DFT results

When Ru2Ga3 [I4/mmm] (uniaxial strain ∥ [100]: +0.75%) is calculated with HISS, the calculated VBM–CBM gap is 0.00 eV.

We ran HSE06 on GeBi2Te4 [R-3m] (-3.6% [1-100] uniaxial strain, lateral dimensions fixed) and found that its calculated VBM–CBM gap is 0.74 eV. In experiments on unstrained GeBi2Te4 (R-3m), the band gap is 0.18 eV.

When wurtsalt ZnZrN2 [P3m1] (at 10 GPa) is calculated with WC, the calculated VBM–CBM gap is 2.09 eV.

We ran r²SCAN on Mg3AlGaSe6 [R3m] and found that its calculated VBM–CBM gap is 0.17 eV.

When Sc2O2S [P-3m1] (-4.5% [0001] uniaxial strain, lateral dimensions fixed) is calculated with GW (G0W0 from PBEsol), the calculated VBM–CBM gap is 4.18 eV.

When MoCuAl [Fmmm] (constrained to the RuCuAl lattice) is calculated with HSE06, the calculated VBM–CBM gap is 0.00 eV.

When YAgO2 [P6_3/mmc] is calculated with SOGGA11-X, the calculated VBM–CBM gap is 5.91 eV.

When ordered Ga0.5In0.5S [R3m] (constrained to the ScInS2 lattice) is calculated with HSE06 (remark: doubtful: a control may not isolate what it is meant to, or may not be quite as described), the calculated VBM–CBM gap is 0.58 eV.